DFT results

Within r2SCAN, vacancy-mediated cadmium diffusion in WC (P-6m2, #187) (on W's site, paired with a vacancy of W) is found to have a net atomic charge of Cd from Bader analysis, lowest-energy state of 0.71 e, a magnetic moment of the cadmium atom in the minimum-energy configuration of 0 μB, a ΔV_rel (ground state) of 3.1 Å3, a shortest Cd–C interatomic distance in the most stable configuration of 2.27 Å and a shortest Cd–W interatomic distance in the most stable configuration of 2.94 Å.
A mercury atom occupying a cadmium lattice site in sphalerite-type CdTe (charge 0, atom: Cd with 4 Te at 2.84 Å, 4.6 Å from the defect) was studied in r2SCAN, where its ground-state Bader charge of Cd equals 0.59 e and its change in Cd Bader charge relative to the perfect crystal equals -0.01 e.
Within r2SCAN, a cadmium atom occupying a carbon lattice site in ZrC (Fm-3m, #225) is found to have a q_Bader(Cd) of -0.52 e, an atomic magnetic moment of cadmium of 0 μB, a relaxation volume of 17.5 Å3, a d_min(Cd-Zr) of 2.62 Å and a d_min(Cd-C) of 3.33 Å.
A cadmium atom occupying a silicon lattice site in NiSi (Pnma, #62) was studied in r2SCAN, where its q_Bader(Cd) equals 0.31 e, its atomic magnetic moment of cadmium equals 0 μB, its relaxation volume equals 7.9 Å3, its d_min(Cd-Ni) equals 2.48 Å and its d_min(Cd-Si) equals 2.74 Å.